Simulation summary

crystal  method  remark  reaction energy E_rxn, non-interacting separate adsorbates [eV]
splitting of chemisorbed SiH₂ into adsorbed SiH and a hydrogen adatom on Si-terminated Mo₅Si₃(110)  r²SCAN+rVV10//rev-vdW-DF2  not checked against measurements  -0.38